First-principles data

| Crystal | Space group | System | Method | Remark | Result |
|---|---|---|---|---|---|
| LaHf$_2$Fe$_9$ | R$\bar{3}$m, No. 166 | - | r2SCAN with spin–orbit coupling | - | m$_{orb}$(La) for M ∥ c -0.004 μB; m$_{orb}$(Hf) for M ∥ c -0.061 μB; lanthanum orbital moment m$_{orb}$ for S ∥ a -0.014 μB; hafnium orbital moment m$_{orb}$ for S ∥ a -0.053 μB |
| T-yttrium tantalate | I4$_1$/a, No. 88 | substitutional W impurity at the Ta site, Δμ at the growth limit of lowest defect ΔH$_f$ | r2SCAN with HSE06 band edges | - | formation energy with the Fermi level at midgap -0.65 eV |
| Ti$_2$O(PO$_4$)$_2$ | P$\bar{1}$, No. 2 | O monovacancy, Wyck. 2i, x/a = 0.13, y/b = 0.78, z/c = 0.98 | DFT-HSE06 | - | (2+/+) level relative to the valence band maximum 2.86 eV; (2+/+) level's depth below the conduction band minimum 1.94 eV; (+/0) level relative to the valence band maximum 3.12 eV; donor ionization energy (+/0) 1.67 eV |
| Na4Pu3TiS8 | C2/m | - | DFT-r2SCAN | - | cohesive energy of the solid 4.47 eV atom⁻¹; density 5.19 g/cm³ |
| 10H-SiC | P3m1 | holes | r2SCAN with spin–orbit coupling | - | thermopower at 900 K for a doping level of 1e+18 cm⁻³ 742 μV/K; thermopower at 900 K for a doping level of 1e+19 cm⁻³ 543 μV/K; thermopower at 900 K for a doping level of 1e+20 cm⁻³ 346 μV/K; thermopower at 900 K for a doping level of 1e+21 cm⁻³ 159 μV/K |
| Co$_4$Ir$_5$ | I4/mmm, No. 139 | - | r2SCAN with spin–orbit coupling | - | magnetic anisotropy energy density 4.35 MJ/m³; magnetocrystalline anisotropy energy 0.79 meV per magnetic atom |
| CsVS$_3$ | P$\bar{1}$, No. 2 | - | r2SCAN+rVV10 shifted to the HSE06 gap | - | calculated E$_{onset}$ − E$_g$ 0.04 eV; energy at which direct absorption first reaches 10 per micrometre 1.71 eV; direct contribution to the absorption coefficient at 589 nm 12 per μm; η$_{max}$ of an ideal 0.5 μm thick solar cell (direct transitions only) 29.7 % |
| InAs (indium arsenide) | - | substitutional Ta impurity at the In site | DFT-HSE06 | further charges may be stable | (2+/+) level relative to the valence band maximum 0.33 eV; (2+/+) level's depth below the conduction band minimum 0.10 eV |
| Y2IrSn | P21/m | - | DFT-r2SCAN | - | principal EFG component V$_{zz}$ at the Ir site -38.0 ×10²¹ V/m²; EFG asymmetry parameter η at the Ir site 0.67; size of the Ir NMR quadrupolar coupling C$_Q$ 750 MHz; highest NQR transition frequency for Ir 402 MHz |
| C$_4$H$_5$LiO$_2$ | C2/c, No. 15 | p-type conduction | r2SCAN with spin–orbit coupling | - | thermopower at 300 K for a doping level of 1e+21 cm⁻³ 69 μV/K |
| film of tetragonal TeO$_2$(101) on half-Heusler ThNiSn(100) | - | - | r2SCAN+rVV10 with HSE06 band edges | - | VBO (TeO$_2$ − ThNiSn) -2.80 eV; CBO (TeO$_2$ − ThNiSn) 1.09 eV |
| Ba$_2$V$_4$Te$_3$O$_{18}$ | C2/c, No. 15 | based on the r2SCAN crystal structure | evGW0 | - | calculated minimum direct band gap 5.19 eV |